First-principles data

## 1T-VS₂ (P-3m1)
r²SCAN+rVV10 results
remark: the magnetic order is undecided
largest atomic moment: 1.04 μB
magnetisation: 0.22 T
size of the spin polarisation at Fermi level: 63 %
lead of parallel spins over the best other order: 3 meV per magnetic atom